Simulation summary

Crystal; Symmetry; System; Method; Remark; ΔE_sub [eV]
Mg2SiO4; Fd-3m; Sn substituting for Mg, 1 in 16; GGA-PBEsol; -; 6.00
AgBSe2; -; Ge-on-B substitution in a sheet, substitution level 1/8; GGA-PBEsol; -; 0.47
Pb3S2Te; C2/c, monoclinic; In-on-Pb substitution (site 1 of 2), substitution level 1/18; BEEF-vdW; doubtful; 0.42
VRh; P4/mmm; Cd substituting for Rh, 1 in 16; SG4; doubtful: it includes the strain energy of another functional's geometry; 1.55
zirconium tin germanide Zr5SnGe2; Fmmm, orthorhombic; Sb-on-Ge substitution, substitution level 1/8; PET-OMat-S (machine-learned potential); -; 0.37
zinc tantalum nitride ZnTa2N4; I41/amd, tetragonal; Cu-on-Zn substitution, substitution level 1/4; r2SCAN+D3(BJ)-ATM; -; 2.29
ordered Na2AgP0.5Sb0.5; Amm2, orthorhombic; S-on-Sb substitution, substitution level 1/4; AM05; doubtful: it includes the strain energy of another functional's geometry; -0.39
Cs2LiPO4; Cmc21, orthorhombic; Mg-on-Li substitution, substitution level 1/4; r²SCAN; -; 1.80
ZrW2O8; Pmn21; Cl substituting for O (site 4 of 6), 1 in 32; vdW-DF-cx; doubtful: it includes the strain energy of another functional's geometry; 1.87
HfNi2Si2; I4/mmm; Fe substituting for Si, 1 in 10; r2SCAN+rVV10; doubtful: it includes the strain energy of another functional's geometry; 2.51
Cu2ZnSiSe4; Pmn21; Bi substituting for Si, 1 in 4; r2SCAN+rVV10; -; 1.61
Hf2Si; I4/mcm; Mg substituting for Si, 1 in 8; r²SCAN; -; 3.65
Ta2NiAl3; R-3m; Si substituting for Al, 1 in 12; HSE; -; -0.50
intermetallic Ag2Cu; P3m1, trigonal; Pt-on-Ag substitution (site 6 of 6), substitution level 1/24; GGA-PBEsol; -; -0.33
lanthanum iridium palladium arsenide LaIrPdAs2; P4/nmm, tetragonal; Pb-on-As substitution (5-fold site), substitution level 1/16; GGA-PBEsol; -; 1.27
In2AlAs2Sb; I-4m2, tetragonal; Si-on-As substitution, substitution level 1/10; PET-MAD-S 1.6 (machine-learned potential); -; 1.48
Ta2NbSiC4; P3m1, trigonal; Ge-on-C substitution (next to 1 Nb and 3 Ta), substitution level 1/16; HSE; doubtful: it includes the strain energy of another functional's geometry; 2.56
C54 RuAl2; -; Bi-on-Al substitution, substitution level 1/16; HSE; doubtful: it includes the strain energy of another functional's geometry; 4.50
intermetallic La9AlSn2; P4/mmm, tetragonal; As-on-Sn substitution, substitution level 1/4; AM05; doubtful: it includes the strain energy of another functional's geometry; -0.25
MgBi4O8; P1; Sn substituting for Bi (site 3 of 4), 1 in 8; PET-MAD-S 1.6 (machine-learned potential); -; -1.97
calcium titanate-type MgAl2O4; -; Se-on-O substitution (next to 2 Al and 2 Mg), substitution level 1/40; LDA; doubtful: it includes the strain energy of another functional's geometry; 8.64
barium silver telluride BaAg3Te3; R-3, rhombohedral; I-on-Te substitution, substitution level 1/12; MACE-MPA-0 (machine-learned potential); -; -1.26
hafnium zirconium chromium nitride Hf2Zr3CrN6; P-3m1, trigonal; vanadium-on-Hf substitution, substitution level 1/6; MACE-MPA-0 (machine-learned potential); -; 1.70
intermetallic Ta5Rh; P4/mmm, tetragonal; Nb-on-Ta substitution (site 2 of 3), substitution level 1/20; AM05; doubtful: it includes the strain energy of another functional's geometry; 0.10
magnesium nickel phosphide MgNiP; P4/nmm, tetragonal; Al-on-Mg substitution, substitution level 1/16; r2SCAN+rVV10; -; 0.57
Pb6S5Te; P2/m, monoclinic; Se-on-Te substitution, substitution level 1/4; r²SCAN; -; -0.56
ordered Hf0.4Zr0.6Se2; P-1, triclinic; S-on-Se substitution (site 3 of 5), substitution level 1/20; HSE06+D3(BJ); doubtful: it includes the strain energy of another functional's geometry; -0.46
niobium oxide Nb4O5; P42/nmc, tetragonal; La-on-Nb substitution, substitution level 1/16; r²SCAN; -; 0.30
molybdenum aluminum boride MoAlB4; Immm, orthorhombic; S-on-B substitution, substitution level 1/16; SCAN+rVV10; doubtful: it includes the strain energy of another functional's geometry; 3.68
Na3WO4Cl; P4/nmm, tetragonal; P-on-O substitution, substitution level 1/16; WC; doubtful: it includes the strain energy of another functional's geometry; 5.84
delafossite CuInO2; -; Zn-on-In substitution, substitution level 1/7; LDA; doubtful: it includes the strain energy of another functional's geometry; 0.99
ordered Cd0.625Hg0.375Se0.25Te0.75; Pmm2, orthorhombic; Sb-on-Te substitution (site 2 of 4), substitution level 1/12; AM05; doubtful: it includes the strain energy of another functional's geometry; 1.33